Computed values

## interstitial H near the interface of SiO2 with the ±c faces of 4H-SiC, 2.0 Å into the amorphous SiO2 from interface 2, the C face, (000-1), of 4H-SiC against SiO2, bonded to 1 O at charge +1, bonded to 1 C at charge -1
TASK results
remark: one site in one model; its depth differs with its charge; the same calculation in HSE06 missed its lab check
Fermi level above the 4H-SiC VBM at which charge states +1 and -1 have equal formation energy: 0.79 eV